{"compound": "In-Ga-O in the amorphous phase (In:Ga at. ratio 2:1)", "system": "O atom (bonded to 2 In and 2 Ga; 3.63 Å from the defect) at an O vacancy holding two H (charge +2; as one H on metal and a hydroxyl; the missing O was bonded to 3 In and 1 Ga; nearest metals In at 2.1 Å, Ga at 2.1 Å, In at 2.4 Å, In at 2.6 Å and In at 3.3 Å)", "method": "DFT-r2SCAN", "remark": "such values missed their lab check; a learned potential made the glass", "¹⁷O quadrupolar coupling constant C_Q [MHz]": 2.72, "electric-field-gradient (EFG) asymmetry η": 0.10}
{"compound": "a-InGaZnO (In:Ga:Zn = 5:1:6)", "system": "O atom (bonded to 2 In and 2 Zn at 1.98 to 2.38 Å), pristine structure from quench run 1", "method": "HSE06 on r²SCAN geometries", "remark": "such values missed their lab check; a learned potential made the glass; the sign means little, as η is near 1", "¹⁷O quadrupolar coupling constant C_Q [MHz]": 4.58}
{"compound": "a-InGaZnO4 (cooling rate 270 K/ps)", "system": "O atom (bonded to 1 In, 1 Ga and 1 Zn; 3.62 Å from the defect) at an O vacancy (charge 0; the missing O was bonded to 1 In, 1 Ga and 2 Zn; nearest metals Ga at 1.7 Å, In at 1.8 Å, Zn at 2.5 Å, Zn at 2.6 Å and Ga at 3.4 Å)", "method": "LAK on r²SCAN geometries", "remark": "such values missed their lab check; a learned potential made the glass", "¹⁷O quadrupolar coupling constant C_Q [MHz]": -4.25}
{"compound": "amorphous form of Ga2O3", "system": "O atom (bonded to 3 Ga at 1.84 to 2.04 Å), pristine structure from quench run 1", "method": "r²SCAN with semicore states", "remark": "such values missed their lab check; a learned potential made the glass", "¹⁷O quadrupolar coupling constant C_Q [MHz]": 6.32}
{"compound": "amorphous In-Ga oxide (In:Ga = 1:1)", "system": "O atom (bonded to 2 In and 2 Ga; 3.62 Å from the defect) at interstitial H (charge -1; as a hydroxyl; nearest metals Ga at 2.4 Å, Ga at 2.4 Å, Ga at 2.6 Å, In at 2.9 Å and In at 3.1 Å)", "method": "HSE06 on r²SCAN geometries", "remark": "such values missed their lab check; a learned potential made the glass; it may ionize in a larger cell; metals trap two of the electrons, and in HSE06 such forms are almost never as stable as charge +1; includes a lasting rearrangement of the glass", "¹⁷O quadrupolar coupling constant C_Q [MHz]": -0.66}
{"compound": "a-InGaZnO (In:Ga:Zn = 2:1:2)", "system": "O atom (bonded to 2 Ga and 1 Zn; 2.79 Å from the defect) at an O vacancy holding one H (charge -1; as H on metal; the missing O was bonded to 1 In, 1 Ga and 2 Zn; nearest metals Ga at 1.5 Å, In at 1.9 Å, Zn at 2.2 Å, In at 3.0 Å and In at 3.6 Å)", "method": "LAK on r²SCAN geometries", "remark": "such values missed their lab check; a learned potential made the glass; metals trap two of the electrons, and in HSE06 such forms are almost never as stable as charge +1", "¹⁷O quadrupolar coupling constant C_Q [MHz]": 4.66}
{"compound": "a-InGaZnO (In:Ga:Zn = 1:2:1)", "system": "O atom (bonded to 2 In and 1 Ga; 2.86 Å from the defect) at an O vacancy holding two H (charge +2; as one H on metal and a hydroxyl; the missing O was bonded to 2 In, 1 Ga and 1 Zn; nearest metals Zn at 2.0 Å, Ga at 2.1 Å, In at 2.5 Å, In at 2.9 Å and Ga at 3.2 Å)", "method": "LAK on r²SCAN geometries", "remark": "such values missed their lab check; a learned potential made the glass", "¹⁷O quadrupolar coupling constant C_Q [MHz]": 4.42}
{"compound": "a-InGaZnO (In:Ga:Zn = 2:2:1)", "system": "O atom (bonded to 2 In and 2 Ga; 3.56 Å from the defect) at interstitial H (charge -1; as H on metal; nearest metals Zn at 1.6 Å, In at 2.3 Å, In at 2.6 Å, Ga at 3.4 Å and In at 3.6 Å)", "method": "LAK on r²SCAN geometries", "remark": "such values missed their lab check; a learned potential made the glass; usually not the lowest form at this charge; the sign means little, as η is near 1", "¹⁷O quadrupolar coupling constant C_Q [MHz]": -2.67}
{"compound": "a-InGaZnO (In:Ga:Zn = 4:1:1)", "system": "O atom (bonded to 3 In; 3.03 Å from the defect) at an O vacancy holding two H (charge +2; as one H on metal and a hydroxyl; the missing O was bonded to 4 In; nearest metals In at 2.1 Å, In at 2.2 Å, In at 2.3 Å, In at 2.7 Å and In at 3.6 Å)", "method": "LAK on r²SCAN geometries", "remark": "such values missed their lab check; a learned potential made the glass; includes a lasting rearrangement of the glass", "¹⁷O quadrupolar coupling constant C_Q [MHz]": 4.67}
{"compound": "In-Zn-O in the amorphous phase (In:Zn at. ratio 1:1)", "system": "O atom (bonded to 3 In and 1 Zn at 2.01 to 2.27 Å), pristine structure from quench run 1", "method": "LAK on r²SCAN geometries", "remark": "such values missed their lab check; a learned potential made the glass", "¹⁷O quadrupolar coupling constant C_Q [MHz]": 0.96}
{"compound": "amorphous In-Ga-Zn oxide (In:Ga:Zn = 5:1:3)", "system": "O atom (bonded to 2 In and 2 Zn; 3.56 Å from the defect) at an O vacancy holding two H (charge +2; as one H on metal and a hydroxyl; the missing O was bonded to 2 In and 1 Zn; nearest metals In at 2.0 Å, In at 2.1 Å, Zn at 2.3 Å, In at 3.2 Å and Zn at 3.3 Å)", "method": "LAK on r²SCAN geometries", "remark": "such values missed their lab check; a learned potential made the glass", "¹⁷O quadrupolar coupling constant C_Q [MHz]": -2.31}
{"compound": "a-InGaZnO (In:Ga:Zn = 1:1:4)", "system": "O atom (bonded to 1 Ga and 3 Zn; 3.02 Å from the defect) at an O vacancy (charge +2; the missing O was bonded to 1 In, 1 Ga and 1 Zn; nearest metals Ga at 1.9 Å, In at 2.1 Å, Zn at 2.3 Å, Zn at 3.2 Å and Zn at 3.3 Å)", "method": "HSE06 on r²SCAN geometries", "remark": "such values missed their lab check; a learned potential made the glass; includes a lasting rearrangement of the glass", "¹⁷O quadrupolar coupling constant C_Q [MHz]": 2.18}